Calculated properties

We ran scalar-relativistic ωB97M-V on the isolated neutral O–Ta diatomic system (lowest-energy state found, with respect to the isolated atoms) (remark: not checked against measurements) and found that its interaction energy at a separation of 0.2 Å is 9171.2 eV, its interaction energy at a separation of 0.25 Å is 5603.4 eV, its interaction energy at a separation of 0.3 Å is 3636.6 eV, its interaction energy at a separation of 0.35 Å is 2427.0 eV, its interaction energy at a separation of 0.4 Å is 1666.2 eV and its interaction energy at a separation of 0.45 Å is 1179.3 eV. When the isolated neutral Be–Xe diatomic system (lowest-energy state found, with respect to the isolated atoms) is calculated with scalar-relativistic r2SCAN (remark: not checked against measurements), the interaction energy at a separation of 2.6 Å is 0.607 eV, the interaction energy at a separation of 2.8 Å is 0.373 eV, the interaction energy at a separation of 3 Å is 0.225 eV, the interaction energy at a separation of 3.25 Å is 0.113 eV, the interaction energy at a separation of 3.5 Å is 0.052 eV and the interaction energy at a separation of 3.75 Å is 0.020 eV. When an isolated pair of neutral I and Lu atoms (lowest electronic state found, relative to the separate atoms) is calculated with scalar-relativistic MP2 (remark: not checked against measurements), the interaction energy at a separation of 2 Å is 2.295 eV, the interaction energy at a separation of 2.2 Å is -1.764 eV and the interaction energy at a separation of 2.4 Å is -3.636 eV. We ran scalar-relativistic LDA on the isolated neutral V–Ru diatomic system (lowest-energy state found, with respect to the isolated atoms) (remark: not checked against measurements) and found that its interaction energy at a separation of 0.25 Å is 10341.1 eV, its interaction energy at a separation of 0.3 Å is 6815.8 eV, its interaction energy at a separation of 0.35 Å is 4550.9 eV, its interaction energy at a separation of 0.4 Å is 3170.7 eV, its interaction energy at a separation of 0.45 Å is 2275.7 eV and its interaction energy at a separation of 0.5 Å is 1669.0 eV. When the isolated neutral Na–Cs diatomic system (lowest-energy state found, with respect to the isolated atoms) is calculated with scalar-relativistic r2SCAN (remark: not checked against measurements), the interaction energy at a separation of 1.2 Å is 53.01 eV, the interaction energy at a separation of 1.3 Å is 38.46 eV, the interaction energy at a separation of 1.4 Å is 28.20 eV, the interaction energy at a separation of 1.5 Å is 20.72 eV, the interaction energy at a separation of 1.6 Å is 15.19 eV and the interaction energy at a separation of 1.8 Å is 8.144 eV. When an isolated pair of neutral B and Br atoms (lowest electronic state found, relative to the separate atoms) is calculated with scalar-relativistic CCSD(T) (remark: not checked against measurements), the interaction energy at a separation of 0.125 Å is 8360.7 eV, the interaction energy at a separation of 0.15 Å is 6031.6 eV, the interaction energy at a separation of 0.2 Å is 3447.8 eV, the interaction energy at a separation of 0.25 Å is 2184.3 eV, the interaction energy at a separation of 0.3 Å is 1496.1 eV and the interaction energy at a separation of 0.35 Å is 1063.2 eV. We ran scalar-relativistic LDA on the isolated neutral B–Hg diatomic system (lowest-energy state found, with respect to the isolated atoms) (remark: not checked against measurements) and found that its interaction energy at a separation of 1.8 Å is -0.163 eV, its interaction energy at a separation of 2 Å is -0.839 eV and its interaction energy at a separation of 2.2 Å is -0.952 eV. We ran scalar-relativistic ωB97M-V on the isolated neutral Sr–Xe diatomic system (lowest-energy state found, with respect to the isolated atoms) (remark: not checked against measurements) and found that its interaction energy at a separation of 1.4 Å is 72.01 eV, its interaction energy at a separation of 1.5 Å is 53.34 eV, its interaction energy at a separation of 1.6 Å is 38.90 eV, its interaction energy at a separation of 1.8 Å is 20.95 eV, its interaction energy at a separation of 2 Å is 11.40 eV and its interaction energy at a separation of 2.2 Å is 6.228 eV. When the isolated neutral Rb–Te diatomic system (lowest-energy state found, with respect to the isolated atoms) is calculated with scalar-relativistic CCSD(T) (remark: not checked against measurements), the interaction energy at a separation of 0.9 Å is 374.9 eV, the interaction energy at a separation of 1 Å is 246.4 eV, the interaction energy at a separation of 1.1 Å is 167.6 eV, the interaction energy at a separation of 1.2 Å is 116.2 eV, the interaction energy at a separation of 1.3 Å is 80.84 eV and the interaction energy at a separation of 1.4 Å is 56.31 eV. When the isolated neutral K–Hf diatomic system (lowest-energy state found, with respect to the isolated atoms) is calculated with scalar-relativistic CCSD(T) (remark: not checked against measurements; lacks spin-orbit coupling, which matters here), the interaction energy at a separation of 2.8 Å is 0.351 eV and the interaction energy at a separation of 3 Å is 0.171 eV. We ran scalar-relativistic ωB97M-V on the isolated neutral Ca–Xe diatomic system (lowest-energy state found, with respect to the isolated atoms) (remark: not checked against measurements) and found that its interaction energy at a separation of 3.25 Å is 0.313 eV, its interaction energy at a separation of 3.5 Å is 0.173 eV, its interaction energy at a separation of 3.75 Å is 0.084 eV, its interaction energy at a separation of 4 Å is 0.031 eV and its interaction energy at a separation of 4.4 Å is -0.009 eV. We ran scalar-relativistic ωB97M-V on an isolated pair of neutral Tc and W atoms (lowest electronic state found, relative to the separate atoms) (remark: not checked against measurements) and found that its interaction energy at a separation of 0.8 Å is 626.0 eV, its interaction energy at a separation of 0.9 Å is 366.3 eV and its interaction energy at a separation of 1 Å is 215.7 eV. When the isolated neutral C–Ga diatomic system (lowest-energy state found, with respect to the isolated atoms) is calculated with scalar-relativistic PBE0 (remark: not checked against measurements), the interaction energy at a separation of 0.4 Å is 762.8 eV, the interaction energy at a separation of 0.45 Å is 542.9 eV, the interaction energy at a separation of 0.5 Å is 388.7 eV, the interaction energy at a separation of 0.6 Å is 210.1 eV, the interaction energy at a separation of 0.7 Å is 121.6 eV and the interaction energy at a separation of 0.8 Å is 73.99 eV. We ran scalar-relativistic LDA on a homonuclear pair of neutral barium atoms in isolation (lowest-energy state found, with respect to the isolated atoms) (remark: not checked against measurements) and found that its interaction energy at a separation of 2.4 Å is 2.501 eV, its interaction energy at a separation of 2.6 Å is 1.018 eV, its interaction energy at a separation of 2.8 Å is 0.347 eV, its interaction energy at a separation of 3 Å is 0.034 eV and its interaction energy at a separation of 3.25 Å is -0.136 eV. When the isolated neutral Tc–Ba diatomic system (lowest-energy state found, with respect to the isolated atoms) is calculated with scalar-relativistic Hartree-Fock (remark: not checked against measurements), the interaction energy at a separation of 0.8 Å is 671.3 eV, the interaction energy at a separation of 0.9 Å is 430.1 eV, the interaction energy at a separation of 1 Å is 280.4 eV, the interaction energy at a separation of 1.1 Å is 181.8 eV, the interaction energy at a separation of 1.2 Å is 119.0 eV and the interaction energy at a separation of 1.3 Å is 78.45 eV. When an isolated pair of neutral Ge and Rb atoms (lowest electronic state found, relative to the separate atoms) is calculated with scalar-relativistic CCSD(T) (remark: not checked against measurements), the interaction energy at a separation of 0.4 Å is 3610.1 eV, the interaction energy at a separation of 0.45 Å is 2573.8 eV, the interaction energy at a separation of 0.5 Å is 1887.5 eV, the interaction energy at a separation of 0.6 Å is 1074.7 eV, the interaction energy at a separation of 0.7 Å is 596.1 eV and the interaction energy at a separation of 0.8 Å is 352.5 eV. We ran scalar-relativistic ωB97M-V on the isolated neutral Mg–Ir diatomic system (lowest-energy state found, with respect to the isolated atoms) (remark: not checked against measurements) and found that its interaction energy at a separation of 0.25 Å is 8736.5 eV, its interaction energy at a separation of 0.3 Å is 5571.5 eV, its interaction energy at a separation of 0.35 Å is 3737.1 eV, its interaction energy at a separation of 0.4 Å is 2607.5 eV, its interaction energy at a separation of 0.45 Å is 1863.4 eV and its interaction energy at a separation of 0.5 Å is 1351.0 eV. When the isolated neutral V–Pt diatomic system (lowest-energy state found, with respect to the isolated atoms) is calculated with scalar-relativistic LDA (remark: not checked against measurements), the interaction energy at a separation of 0.3 Å is 9958.3 eV, the interaction energy at a separation of 0.35 Å is 6641.1 eV, the interaction energy at a separation of 0.4 Å is 4528.0 eV, the interaction energy at a separation of 0.45 Å is 3172.3 eV, the interaction energy at a separation of 0.5 Å is 2287.0 eV and the interaction energy at a separation of 0.6 Å is 1255.6 eV. We ran scalar-relativistic ωB97M-V on the isolated neutral Cr–Lu diatomic system (lowest-energy state found, with respect to the isolated atoms) (remark: not checked against measurements) and found that its interaction energy at a separation of 0.3 Å is 9456.4 eV, its interaction energy at a separation of 0.35 Å is 6283.2 eV, its interaction energy at a separation of 0.4 Å is 4259.0 eV, its interaction energy at a separation of 0.45 Å is 2948.5 eV, its interaction energy at a separation of 0.5 Å is 2095.2 eV and its interaction energy at a separation of 0.6 Å is 1127.6 eV. When the isolated neutral Al–Ta diatomic system (lowest-energy state found, with respect to the isolated atoms) is calculated with scalar-relativistic r2SCAN (remark: not checked against measurements; lacks spin-orbit coupling, which matters here), the interaction energy at a separation of 1.5 Å is 13.11 eV, the interaction energy at a separation of 1.6 Å is 8.413 eV, the interaction energy at a separation of 1.8 Å is 2.979 eV, the interaction energy at a separation of 2 Å is 0.070 eV, the interaction energy at a separation of 2.2 Å is -1.370 eV and the interaction energy at a separation of 2.4 Å is -1.986 eV. We ran scalar-relativistic ωB97M-V on the isolated neutral B–Mg diatomic system (lowest-energy state found, with respect to the isolated atoms) (remark: not checked against measurements) and found that its interaction energy at a separation of 0.07 Å is 7905.9 eV, its interaction energy at a separation of 0.1 Å is 4724.9 eV, its interaction energy at a separation of 0.125 Å is 3322.8 eV, its interaction energy at a separation of 0.15 Å is 2446.1 eV, its interaction energy at a separation of 0.2 Å is 1468.6 eV and its interaction energy at a separation of 0.25 Å is 981.0 eV. We ran scalar-relativistic r2SCAN on an isolated pair of neutral Co and Bi atoms (lowest electronic state found, relative to the separate atoms) (remark: not checked against measurements) and found that its interaction energy at a separation of 0.35 Å is 7954.4 eV, its interaction energy at a separation of 0.4 Å is 5451.2 eV, its interaction energy at a separation of 0.45 Å is 3862.5 eV, its interaction energy at a separation of 0.5 Å is 2789.8 eV, its interaction energy at a separation of 0.6 Å is 1485.8 eV and its interaction energy at a separation of 0.7 Å is 831.5 eV. When the isolated neutral Ti–Zr diatomic system (lowest-energy state found, with respect to the isolated atoms) is calculated with scalar-relativistic Hartree-Fock (remark: not checked against measurements), the interaction energy at a separation of 1.2 Å is 51.60 eV, the interaction energy at a separation of 1.3 Å is 33.80 eV, the interaction energy at a separation of 1.4 Å is 22.26 eV, the interaction energy at a separation of 1.5 Å is 14.78 eV, the interaction energy at a separation of 1.6 Å is 9.938 eV and the interaction energy at a separation of 1.8 Å is 5.215 eV. We ran scalar-relativistic LDA on the isolated neutral Mg–Pt diatomic system (lowest-energy state found, with respect to the isolated atoms) (remark: not checked against measurements; lacks spin-orbit coupling, which matters here) and found that its interaction energy at a separation of 1.5 Å is 8.656 eV, its interaction energy at a separation of 1.6 Å is 4.215 eV, its interaction energy at a separation of 1.8 Å is -0.599 eV, its interaction energy at a separation of 2 Å is -2.508 eV and its interaction energy at a separation of 2.2 Å is -3.037 eV.